Calculations on Na3Li3MgCl8 (space group R-3m) with r2SCAN yield an avg. Bader charge (Na) of 0.88 e, an avg. Bader charge (Li) of 0.92 e, an avg. Bader charge (Mg) of 1.74 e and an avg. Bader charge (Cl) of -0.89 e.

Calculations on Y2TiCo2 (space group Immm) with r2SCAN yield an avg. Bader charge (Y) of 1.42 e, an avg. Bader charge (Ti) of 0.55 e and an avg. Bader charge (Co) of -1.70 e.

Calculations on NbVPt2 (space group P4/mmm) with r2SCAN yield an avg. Bader charge (Nb) of 1.20 e, an avg. Bader charge (V) of 1.02 e and an avg. Bader charge (Pt) of -1.11 e.

Calculations on CsI2 (space group C2/m) with r²SCAN+rVV10 yield an avg. Bader charge (Cs) of 0.83 e and an avg. Bader charge (I) of -0.41 e.

Calculations on Sr6Cu(CN2)2N3 (space group P21/c) with r2SCAN yield an avg. Bader charge (Sr) of 1.47 e, an avg. Bader charge (Cu) of 0.07 e, an avg. Bader charge (C) of 1.58 e and an avg. Bader charge (N) of -1.72 e.

With r²SCAN+rVV10, we obtain for C16H12BrNO (space group P-1) an avg. Bader charge (C) of 0.10 e, an avg. Bader charge (H) of 0.10 e, an avg. Bader charge (O) of -1.25 e, an avg. Bader charge (N) of -1.37 e and an avg. Bader charge (Br) of -0.10 e.

With r2SCAN, we obtain for Sr8PdPt2 (space group C2/m) an avg. Bader charge (Sr) of 0.96 e, an avg. Bader charge (Pd) of -2.49 e and an avg. Bader charge (Pt) of -2.62 e.

With r²SCAN+rVV10, we obtain for Rb4BiPu3Se8 (space group R-3m) an avg. Bader charge (Rb) of 0.79 e, an avg. Bader charge (Bi) of 1.20 e, an avg. Bader charge (Pu) of 1.74 e and an avg. Bader charge (Se) of -1.20 e.

With r²SCAN+rVV10, we obtain for C14H13BClF2N3O (space group P-1) an avg. Bader charge (C) of 0.29 e, an avg. Bader charge (H) of 0.07 e, an avg. Bader charge (B) of 2.45 e, an avg. Bader charge (O) of -1.36 e, an avg. Bader charge (N) of -1.36 e and an avg. Bader charge (Cl) of -0.21 e.

With r2SCAN, we obtain for KAu5 (space group P6/mmm) an avg. Bader charge (K) of 0.79 e and an avg. Bader charge (Au) of -0.16 e.

Calculations on Au4InBiSb2 (space group I4/mmm) with r2SCAN yield an avg. Bader charge (Au) of -0.61 e, an avg. Bader charge (In) of 0.78 e, an avg. Bader charge (Bi) of 0.63 e and an avg. Bader charge (Sb) of 0.52 e.

Calculations on Sr2PdTeO6 (space group C2/m) with r2SCAN yield an avg. Bader charge (Sr) of 1.63 e, an avg. Bader charge (Pd) of 0.88 e, an avg. Bader charge (Te) of 3.37 e and an avg. Bader charge (O) of -1.25 e.

With r2SCAN, we obtain for La2MnZn3Ge4 (space group P-4m2) an avg. Bader charge (La) of 1.51 e, an avg. Bader charge (Mn) of 0.48 e, an avg. Bader charge (Zn) of 0.03 e and an avg. Bader charge (Ge) of -0.89 e.

With r2SCAN, we obtain for Pd6In5Ga (space group Cmmm) an avg. Bader charge (Pd) of -0.60 e, an avg. Bader charge (In) of 0.61 e and an avg. Bader charge (Ga) of 0.54 e.

With r²SCAN+rVV10, we obtain for C10H6Cl6HgN2 (space group P-4b2) an avg. Bader charge (Hg) of 0.98 e, an avg. Bader charge (C) of 0.28 e, an avg. Bader charge (N) of -1.29 e, an avg. Bader charge (H) of 0.14 e and an avg. Bader charge (Cl) of -0.34 e.

Calculations on K2TlPuBr6 (space group P21/c) with r²SCAN+U yield an avg. Bader charge (K) of 0.87 e, an avg. Bader charge (Tl) of 0.70 e, an avg. Bader charge (Pu) of 1.95 e and an avg. Bader charge (Br) of -0.73 e.

With r²SCAN+U, we obtain for Na2Co(CO3)(SO4) (space group P21) an avg. Bader charge (Na) of 0.90 e, an avg. Bader charge (Co) of 1.45 e, an avg. Bader charge (C) of 2.37 e, an avg. Bader charge (S) of 4.08 e and an avg. Bader charge (O) of -1.39 e.

Calculations on Sr4Ca4Mn7TiO24 (space group Cm) with r²SCAN+U yield an avg. Bader charge (Sr) of 1.61 e, an avg. Bader charge (Ca) of 1.62 e, an avg. Bader charge (Mn) of 2.02 e, an avg. Bader charge (Ti) of 2.36 e and an avg. Bader charge (O) of -1.23 e.

Calculations on Sc7Co2Te2 (space group Imm2) with r2SCAN yield an avg. Bader charge (Sc) of 1.29 e, an avg. Bader charge (Co) of -2.91 e and an avg. Bader charge (Te) of -1.62 e.

With r²SCAN+rVV10, we obtain for C16H32CuN14O6 (space group P-1) an avg. Bader charge (Cu) of 1.07 e, an avg. Bader charge (C) of 0.76 e, an avg. Bader charge (O) of -1.25 e, an avg. Bader charge (N) of -0.93 e and an avg. Bader charge (H) of 0.23 e.

With r²SCAN+rVV10, we obtain for C26H16N4O4 (space group P-1) an avg. Bader charge (C) of 0.33 e, an avg. Bader charge (H) of 0.08 e, an avg. Bader charge (O) of -1.21 e and an avg. Bader charge (N) of -1.28 e.

Calculations on La2ZnInSe5 (space group Cmc21) with r²SCAN+rVV10 yield an avg. Bader charge (La) of 1.83 e, an avg. Bader charge (Zn) of 0.75 e, an avg. Bader charge (In) of 0.91 e and an avg. Bader charge (Se) of -1.06 e.

With r2SCAN, we obtain for NH4CsBr2 (space group I41/amd) an avg. Bader charge (Cs) of 0.84 e, an avg. Bader charge (N) of -1.13 e, an avg. Bader charge (H) of 0.49 e and an avg. Bader charge (Br) of -0.82 e.

With r2SCAN, we obtain for Y4Ru3Pd (space group P4/mmm) an avg. Bader charge (Y) of 1.54 e, an avg. Bader charge (Ru) of -1.59 e and an avg. Bader charge (Pd) of -1.38 e.